Calculated properties

PBEsol predicts that Cs$_{5}$AuBr$_{4}$ (I4/mmm) has a hole conductivity effective mass (directional harmonic mean) of 0.832 m_e, a G$_{Hill}$ of 5.44 GPa, an aggregate Young's modulus Y (VRH) of 14.19 GPa, an elastic stiffness constant C$_{11}$ of 19.04 GPa and an elastic stiffness constant C$_{12}$ of 13.50 GPa.
PBEsol predicts that Cs$_{2}$Mg$_{2}$Zn$_{6}$As$_{3}$P$_{3}$ (C2) has a hole conductivity effective mass (directional harmonic mean) of 0.318 m_e and an excess enthalpy over a mechanical mixture of Pmm2 CsMgZn$_{3}$As$_{3}$ and Pmm2 CsMgZn$_{3}$P$_{3}$ of 2.679 meV atom⁻¹.
PBEsol predicts that MgSn$_{5}$Te$_{6}$ (C2/m) (remark: doubtful: the gap is so narrow that the bands may be inverted) has a hole conductivity effective mass (directional harmonic mean) of 0.142 m_e.
MS-B86bl gives Sr$_{2}$TaNbN$_{2}$O$_{4}$ (I4) (remark: doubtful) a hole conductivity effective mass (directional harmonic mean) of 0.592 m_e.
MS-B86bl gives Hf5Zr3N8O4 (Imm2) (remark: doubtful) a hole conductivity effective mass (directional harmonic mean) of 0.567 m_e.
LDA gives Cd$_{3}$Zn$_{3}$S$_{4}$Se$_{2}$ (C2) a hole conductivity effective mass (directional harmonic mean) of 0.227 m_e.
PBEsol predicts that MgCd$_{3}$Ti$_{4}$N$_{8}$ (P1) has a hole conductivity effective mass (directional harmonic mean) of 1.398 m_e.
LDA gives CsTl$_{4}$I$_{5}$ (Immm) (remark: doubtful) a hole conductivity effective mass (directional harmonic mean) of 0.710 m_e.
PBEsol gives BeZnS2 (Cm) a hole conductivity effective mass (directional harmonic mean) of 0.464 m_e, a G$_{Hill}$ of 44.93 GPa, an aggregate Young's modulus Y (VRH) of 114.8 GPa, a Poisson's ratio (Hill) of 0.278, a polycrystalline longitudinal sound velocity of 6.507 km s⁻¹ and a transverse wave speed c$_{T}$ in a polycrystalline solid of 3.611 km s⁻¹.
LDA gives a sheet of WMoS4 (Pc) (2 layers) a hole conductivity effective mass (directional harmonic mean) of 1.321 m_e.
rSCAN gives CsRbMn2Br6 (P-6m2) (remark: not the ground state; doubtful) a hole conductivity effective mass (directional harmonic mean) of 1.173 m_e.
PBEsol predicts that Na$_{2}$RaSnSe$_{4}$ (I$\bar{4}$2m) (remark: doubtful) has a hole conductivity effective mass (directional harmonic mean) of 1.028 m_e.
WC gives SnHg$_{3}$Se$_{4}$ (I$\bar{4}$2m) a hole conductivity effective mass (directional harmonic mean) of 0.767 m_e.
LDA gives SrLa$_{2}$SnO$_{6}$ (P2$_{1}$/c) (remark: doubtful) a hole conductivity effective mass (directional harmonic mean) of 1.733 m_e.
HSE06 predicts that LiBa$_{3}$SrBi$_{3}$O$_{12}$ (R$\bar{3}$m) (remark: doubtful) has a hole conductivity effective mass (directional harmonic mean) of 1.458 m_e.
PBEsol predicts that BaLaNO (Pca2$_{1}$) has a hole conductivity effective mass (directional harmonic mean) of 1.601 m_e, a G$_{Hill}$ of 12.69 GPa, an aggregate Young's modulus Y (VRH) of 35.54 GPa, a Poisson's ratio (Hill) of 0.400 and a polycrystalline longitudinal sound velocity of 3.706 km s⁻¹.
LDA predicts that LiH$_{2}$N (C2/c) has a hole conductivity effective mass (directional harmonic mean) of 1.081 m_e.
PBEsol gives Cd$_{4}$SSe$_{2}$Te (I$\bar{4}$2m) a hole conductivity effective mass (directional harmonic mean) of 0.168 m_e, a G$_{Hill}$ of 15.54 GPa, an aggregate Young's modulus Y (VRH) of 42.33 GPa, an elastic stiffness constant C$_{11}$ of 63.20 GPa and an elastic stiffness constant C$_{12}$ of 45.04 GPa.
r2SCAN gives LaLuTa2N4O2 (Fmm2) a hole conductivity effective mass (directional harmonic mean) of 0.494 m_e and a median photon energy of the optical transitions of 5.118 eV.
HSE06 gives Ga$_{2}$GeTe (I$\bar{4}$2d) a hole conductivity effective mass (directional harmonic mean) of 0.117 m_e.
r2SCAN gives Ba$_{2}$Ga$_{2}$Al$_{2}$Se$_{5}$S$_{3}$ (P1) a hole conductivity effective mass (directional harmonic mean) of 0.706 m_e, a G$_{Hill}$ of 18.04 GPa, an aggregate Young's modulus Y (VRH) of 45.42 GPa, an excess enthalpy over a mechanical mixture of P4/nbm BaGaAlS$_{4}$ and P4/nbm BaGaAlSe$_{4}$ of 5.651 meV atom⁻¹, a Poisson's ratio (Hill) of 0.259 and a polycrystalline longitudinal sound velocity of 3.698 km s⁻¹.
LDA predicts that Mg$_{2}$AuGaSe$_{4}$ (I$\bar{4}$2m) has a hole conductivity effective mass (directional harmonic mean) of 0.315 m_e.
HLE16 gives LaSbO4 (C2/c) (remark: doubtful) a hole conductivity effective mass (directional harmonic mean) of 3.183 m_e.
r²SCAN+D3(BJ) predicts that YSc$_{2}$N$_{3}$ (Cmcm) has a hole conductivity effective mass (directional harmonic mean) of 0.363 m_e.